formula & functional & remark & reaction energy (each species adsorbed separately) [eV] \\
\hline
the reaction Mo(C6H6)2* → Mo(cyclo[CCHCHCHCHCH])(C6H6)* + H* on Mo(111) & optB88-vdW//rev-vdW-DF2 & this method puts whole depositions too far uphill & -3.75 \\